Calculated properties

1. SiO2 (amorphous, dried, strained and exposed Si sites, 1.4 free OH/nm²), band of the antisymmetric C-H stretch of CH3 bonded to Si (6 modes per cell) at the reacting site after the step O-H* + SiMe3(NMe2) → O-SiMe3* + HNMe2, 1.5 nm² surface cell: r2SCAN+rVV10 (remark: not checked against measurements; one small patch, and a learned potential made the glass; the product may have lower forms) IIR per cell (E ⊥ surface) 9.1 km/mol
2. thermal AB-cycle ALD of WSi2 (A = WBr5, B = SiH3CH3) on Si-terminated tetragonal WSi2(112), doses: 10 Pa for 2 s then 100 Pa for 10 s, with 5 s purges: a mean-field microkinetic model on rev-vdW-DF2 (worse than guessing on published processes) (remark: this model missed its lab check; growth from the precursor alone may be false; some by-products' volatility is assumed; saturation is unsure, as dense layers rebuild the surface; no growth of WSi2, with solid WC favoured; that may be false, as this functional puts deposition too far uphill) net number of Si atoms deposited per unit area per cycle at 100 °C 0.00 atoms/nm², net number of W atoms deposited per unit area per cycle at 100 °C 0.00 atoms/nm²
3. ferroelectric orthorhombic hafnium dioxide, titanium-for-hafnium substitution, charge-state-specific ground-state geometry: r²SCAN (remark: the supercell may bias an open shell's anisotropy; not checked against measurements) lowest principal value of the defect elastic dipole, q = -2, Fermi energy at the valence-band maximum (expansion positive) 0.4 eV, elastic dipole tensor, middle principal component, q = -2, EF at VBM, positive if the defect expands the lattice 6.8 eV, largest principal value of the elastic dipole tensor in charge state -2 with the Fermi level at the VBM (positive for lattice expansion) 8.4 eV
4. gas-phase dissociative ionization e⁻ + InMe2(CH2Ph) → InMe2⁺ + CH2Ph + 2 e⁻: r2SCAN-D4//ωB97X-D3(BJ) (remark: not checked against measurements) minimum energy thermochemically required for the reaction at 0 K 7.86 eV
5. the reaction AlH(N(CH3)2)* → AlH* + N(CH3)2* on Al/Rh-terminated RhAl(110): r2SCAN+rVV10//rev-vdW-DF2 (remark: the same calculation in rev-vdW-DF2 missed its lab check) intrinsic activation energy of the surface step, from the adsorbed reactant 1.03 eV
6. surface reaction cyclo[C(C)CCCHCHCH](a) → CCCHCHCHCC(a) on the Ru(10-15) facet: harmonic transition-state theory on r2SCAN+rVV10//rev-vdW-DF2 (remark: the same calculation in rev-vdW-DF2 missed its lab check on barriers) log10 k_fwd (s⁻¹) at 200 °C 4.2, log10 k_fwd (s⁻¹) at 300 °C 5.9, log10 k_fwd (s⁻¹) at 400 °C 7.0, log10 of the reverse rate constant in s⁻¹ at 300 °C 6.3
7. amorphous In-Ga-Zn oxide (In:Ga:Zn = 1:2:1), In atom (bonded to 5 O; 3.84 Å from the defect) at an O vacancy holding two H (charge +2; as one H on metal and a hydroxyl; the missing O was bonded to 1 In, 2 Ga and 1 Zn; nearest metals Ga at 1.7 Å, Ga at 2.2 Å, In at 2.4 Å, Zn at 2.5 Å and Zn at 3.6 Å): HSE06 on r2SCAN geometries (remark: such values missed their lab check, which had only other elements; a learned potential made the glass) ¹¹⁵In C_Q 254 MHz
8. interstitial oxygen in a stack of amorphous HfO2 sandwiched between TiN(001) electrodes with 5.2 more O atoms per nm², within the electrode, d = 2.3 Å from interface 1, 8.6×10¹³ cm^-2: HSE (remark: one site in one model; the defect moves or rebonds away from this site) Bader charge on O -1.44 e
9. β-trisilicon tetranitride, antisite nitrogen on the silicon sublattice, charge 0, spin 1/2, about C1 symmetry, nucleus: N with 2 Si at 1.64 Å, 2.31 Å from the atom with the most spin: HSE ¹⁴N HFC principal value Aii (lowest in magnitude) 36.9 MHz, ¹⁴N principal hyperfine coupling constant (middle by magnitude) 37.4 MHz, principal ¹⁴N hyperfine coupling constant of largest magnitude 63.9 MHz, core contribution to A_iso(¹⁴N) -8.12 MHz
10. cubic boron monoarsenide, tin-for-arsenic substitution: HSE nearest-neighbour Sn–B distance, charge state 0 2.18 angstrom, tin displacement from the lattice site in the 0 charge state 0.03 angstrom
11. one Mo atom on free-standing monolayer 1H-MoS2 with a vacancy of one Mo and all its six S neighbours, relaxed adsorbed position, 74 atoms per periodic cell of the sheet: r2SCAN+rVV10 highest occupied molecular orbital (HOMO) energy with respect to the vacuum on the atom's side of the sheet -5.80 eV, LUMO energy relative to the vacuum level on the atom's side -5.31 eV
12. single Zn adatom on Si(111), with one CH3 on each top Si atom: rev-vdW-DF2 (remark: the same calculation in r2SCAN+rVV10 missed its lab check on metal adatoms) adsorption energy referenced to the isolated gas-phase atom (negative if bound) -0.097 eV
13. a-GaZnO (Ga:Zn = 1:5), O atom (bonded to 1 Ga and 2 Zn; 3.40 Å from the defect) at interstitial H (charge +1; as a hydroxyl; nearest metals Zn at 2.4 Å, Zn at 2.6 Å, Zn at 2.6 Å, Zn at 2.6 Å and Zn at 2.7 Å): LAK on r2SCAN geometries (remark: such values missed their lab check; a learned potential made the glass) ¹⁷O NMR quadrupolar coupling parameter C_Q -4.44 MHz
14. an isolated pair of neutral Co and W atoms, lowest electronic state found, spin-unrestricted: scalar-relativistic r2SCAN (remark: spin-contaminated, so the true ground state's may differ) net number of unpaired spins at a separation of 2 Å 3
15. tetragonal titanium trialuminide in I4/mmm, missing titanium atom, Strukturbericht D0_22: GGA-PBEsol (remark: the same calculation in r2SCAN missed its lab check on diffusion in compounds) effective formation energy at 300 °C and exact stoichiometry 1.47 eV
16. H at an interstitial site in amorphous In-Ga oxide (In:Ga = 3:1 at. ratio), 180-atom supercell, sample 4: r²SCAN (remark: a learned potential made the glass; not checked against measurements; the RPA puts such levels lower in energy) (+1/-1) CTL below the CBM (minimum-energy site for each charge, hydridic H only at -1) -1.29 eV
17. wurtzite AlN with In on 8.33% of the cation sites, (0001) film at +2% biaxial strain, one quasi-random Al44In4N48 cell, uniform polarization reversal through the layered hexagonal structure: HSE06 on r2SCAN+rVV10 geometries (remark: not checked against measurements) barrier height for polarization switching 324.1 meV per formula unit
18. cubic molybdenum in Im-3m, solute element Mn at the (110)-oriented free surface, Mn embedded in the topmost layer at the base of the step, replacing one Mo, Mn–Mn spacing 8.1 Å along the step, steps running along [1-11] between 11.5 Å terraces on non-reconstructed vicinal (5 4 -1): GGA-PBEsol (remark: converged only to about 0.04 eV) work function change relative to the clean surface -0.01 eV
19. aluminium nitride in P6_3mc, ordered P-for-N substitution (1 per 8 N sites), WZ structure, P3m1 Al8N7P cell, charge state q = 0, tension ∥ [0001], other σij = 0: r²SCAN [2-1-10] lateral strain at a longitudinal tensile strain of 11.9% -1.5 %, [2-1-10] lateral strain at a longitudinal tensile strain of 12.5% -1.5 %
20. amorphous Al2O3 surface with an OH density of 7.2 nm⁻², MoO2Cl2 adsorbed on a full inhibitor layer of 1,2-ethanedithiol (bound by ethanedithiol + OH* → C2H5S2* + H2O; 2.7 per nm²), surface cell area 1.11 nm²: transition-state theory on r2SCAN+rVV10 (remark: not checked against measurements; one patch of a glass that a learned potential made; the slab has a lower form; with estimated vibrations) Arrhenius desorption activation energy of the intact molecule at 400 °C 1.01 eV, log10(ν_des / s⁻¹) for desorption of the intact molecule at 400 °C 18.6, base-10 logarithm of the rate constant for desorption of the intact molecule in s⁻¹ at 250 °C 8.9, base-10 logarithm of the rate constant for desorption of the intact molecule in s⁻¹ at 400 °C 11.0, base-10 logarithm of the rate constant for desorption of the intact molecule in s⁻¹ at 550 °C 12.4
21. gaseous ReO2, name: rhenium dioxide: CCSD(T)//ωB97X-D3(BJ) (remark: not checked against measurements) vertical electron affinity 2.41 eV, adiabatic electron affinity (AEA) 2.47 eV, E(neutral) − E(anion) at the anion's equilibrium geometry 2.47 eV
22. first transition state in the aqueous cleavage of the Si-N bond of Si(OH)2-NH in the ring Si(OH)2NH(SiH2NH) (a cluster model of silicon nitride) by HF with H3O⁺, 3 further explicit waters, etchant at 1 mol/L, its parts already together, associative path; at this point: Si-F forms and 2 H transfers: ωB97M-V/SMD//B3LYP-D4 Si(central)–N(leaving) Wiberg index 0.48, intrinsic atomic orbital partial charge on the central silicon atom 1.85 e, leaving-nitrogen IAO charge -0.96 e, Wiberg index of the developing Si···F bond 0.15
23. interstitial La in amorphous Si2N2O, electron chemical potential at midgap: HSE06 on r2SCAN geometries (remark: not checked against measurements; a learned potential made the glass; the guest binds to a flaw of the glass in some cells) energetically favoured charge state 1 e
24. polar o-HfO2 co-doped on the cation sublattice with La (6.25%) and Nb (6.25%), film orientation (001), biaxial strain +2%, alloy model: one Hf28La2Nb2O64 SQS, domain state: single, tensor axes: 1 = long axis, 3 = P direction from the fluorite reference: r2SCAN+rVV10 (remark: not checked against measurements) piezoelectric tensor component e33 -2.38 C/m2, piezoelectric tensor component e31 -3.77 C/m2, piezoelectric tensor component e32 -2.13 C/m2, piezoelectric tensor component e15 -0.68 C/m2, piezoelectric tensor component e24 0.39 C/m2
25. H2O at the H-terminated 4H-SiC(0001) surface, one H atom per topmost Si, undissociated, 1.02 molecules/nm²: r2SCAN+rVV10 (remark: not checked against measurements) adsorption energy (negative if bound) -0.10 eV
26. pristine rhodium (111) substrate, surface Rh atom (bonded to 9 Rh, and to S of the adsorbate; 0.1 Å above the adsorbate-free surface's top heavy atom) beside intact adsorbed thiophene, adsorbate coverage of 1.01 per nm²: r2SCAN ΔSCF on r2SCAN+rVV10 geometries (remark: its lab check passed, but had no case like this; at best metastable, as a reacted form is lower) Rh 3d5/2 core-level binding energy relative to EF (calibrated against one experimental peak) 307.13 eV, Rh 3d5/2 BE shift from the substrate signal -0.09 eV, Rh 3d5/2 XPS shift due to initial-state effects, measured from the substrate's own peak -0.34 eV, final-state (screening) contribution to the Rh 3d5/2 binding energy shift from the substrate line 0.25 eV
27. amorphous form of HfF4, ligand transfer F* + BCl3 → Cl* + BFCl2, which hands Cl to a top Hf atom (originally bonded to 6 F), 1.39 nm² supercell: r2SCAN+rVV10 (remark: a ligand has nearly transferred in the adsorbed state; one site of one small amorphous model) ΔZPE of activation from the adsorbed state -0.03 eV
28. isolated Mo adatom at the B-type step (triangular microfacet) on Pt(111): RPBE (remark: the same calculation in r2SCAN+rVV10 missed its lab check on barriers; the adatom is metastable, as it's lower once it enters or rearranges the surface) hopping activation energy on the upper side of the step, on the terrace 0.340 eV, Ed for hopping along the lower side of the step edge 0.499 eV, activation energy for hopping down over the step edge, starting at the upper edge 0.835 eV, ES barrier for descent by hopping, E_saddle(step) − E_saddle(terrace) 0.564 eV
29. calcium- and silicon-codoped wurtzite AlN, with 8.33% and 8.33% of cation sites occupied, respectively, fully relaxed, single Al40Ca4Si4N48 SQS, single domain: r2SCAN+rVV10 clamped-ion e33 -0.44 C/m2, e33 (internal-strain contribution) 1.96 C/m2, elastic constant C33 without internal-strain relaxation 450 GPa
30. oxidation of the Ge–H bond in the SiGe cluster model GeH(SiH3)(OH)–H by H2O2 in aqueous solution, one-step oxidation pathway at c_etchant = 1 M, model with 3 additional explicit H₂O: ωB97M-V/C-PCM//B3LYP-D4 (remark: this method missed its lab check; probably too high, as this functional overestimates saddles with a long O-O bond) activation free energy ΔG‡ with respect to the isolated reactants for Ge–H/O–O cleavage and Ge–O/H–O formation with 4 H transferred at 25 °C 162.4 kJ/mol
31. amorphous TiO2 surface with an OH density of 4.1 nm⁻², reaction OH* + BuSH → SBu* + H2O (BuSH = butanethiol), surface cell area 1.46 nm², p = 10 Pa: transition-state theory on ωB97M-V//r2SCAN+rVV10 (remark: r2SCAN+rVV10 missed its lab check on sticking probabilities; one patch of a glass that a learned potential made) log₁₀ of the net reaction rate per surface site (s⁻¹) at 150 °C, side reactions ignored 1.3, log₁₀ of the net reaction rate per surface site (s⁻¹) at 250 °C, side reactions ignored 1.5, log₁₀ of the net reaction rate per surface site (s⁻¹) at 350 °C, side reactions ignored 1.6, log₁₀ of the net reaction rate per surface site (s⁻¹) at 450 °C, side reactions ignored 1.6
32. c-[CCH(O)CHCH2CHCH]* + O* → c-[CCH(O)CHCHCHCH]* + OH* on Ir(211): RPBE//rev-vdW-DF2 (remark: not checked against measurements) reaction energy with each species adsorbed separately -0.20 eV